RPBE at r²SCAN's lattice predicts that the N_Si–Oᵢ center in diamond cubic Si (charge 0, C1 symmetry, local vibrational mode: the 3rd highest of 4) has a harmonic vibrational frequency (64-site supercell, single k-point) of 646 cm⁻¹.
HSE06 at r²SCAN's lattice predicts that the Al_Ga–Hᵢ center in wurtzite GaN (charge -1, Cs symmetry, local vibrational mode: the highest of 6) has a harmonic frequency ω of 1551 cm⁻¹.
DFT-PBEsol gives the band of the Si-O stretch of O bonded to Hf and Si (mixed with the Hf-O stretch of O bonded to Hf and Si; one mode per cell) at the reacting site after the step O-H* + HfCl4 → O-HfCl3* + HCl on dried amorphous SiO₂ with strained, exposed Si sites and 1.4 free OH/nm² (supercell cross-section 1.5 nm²) (remark: such values missed their lab check in r2SCAN+rVV10; one small patch, and a learned potential made the glass; the product may have lower forms) a harmonic frequency ω of 1020 cm⁻¹.
HSE06 at r²SCAN's lattice predicts that interstitial N in β-Si3N4 (space group P63/m) (charge -1, C1 symmetry, local vibrational mode: the highest of 2 found about its light atoms, in a phonon gap) (remark: its lab check passed, but had no case like this; the structure may be metastable in r2SCAN; the defect has a further local mode, which wasn't calculated) has a harmonic frequency ω of 835 cm⁻¹.
ωB97X-D3(BJ) predicts that gaseous NBr3⁻ (doublet, anion of: nitrogen tribromide) has a harmonic vibrational wavenumber (mode 1 of 6, in increasing order) of 64 cm⁻¹, a harmonic vibrational wavenumber (mode 2 of 6, in increasing order) of 87 cm⁻¹, a harmonic vibrational wavenumber (mode 3 of 6, in increasing order) of 182 cm⁻¹, a harmonic vibrational wavenumber (mode 4 of 6, in increasing order) of 213 cm⁻¹, a harmonic vibrational wavenumber (mode 5 of 6, in increasing order) of 550 cm⁻¹ and a harmonic vibrational wavenumber (mode 6 of 6, in increasing order) of 637 cm⁻¹.
PBEsol at r²SCAN's lattice predicts that Mg on Si's site next to interstitial H in 4H-SiC (space group P63mc) (4H polytype, charge -1, Cs symmetry, local vibrational mode: the 2nd highest of 3, a bend or wag of H across its bond to C) has a harmonic frequency ω of 1352 cm⁻¹.
ωB97X-D3(BJ) predicts that gaseous RhI2⁺ (triplet, rearranged, cation of: rhodium diiodide) has a harmonic vibrational wavenumber (mode 1 of 3, in increasing order) of 120 cm⁻¹, a harmonic vibrational wavenumber (mode 2 of 3, in increasing order) of 134 cm⁻¹ and a harmonic vibrational wavenumber (mode 3 of 3, in increasing order) of 241 cm⁻¹.
RPBE at r²SCAN's lattice predicts that the C_Al–N_O center in α-Al₂O₃ (space group R-3c) (charge 0, C1 symmetry, local vibrational mode: the 3rd highest of 3) (remark: its lab check passed, but had no case like this) has a harmonic frequency ω of 974 cm⁻¹.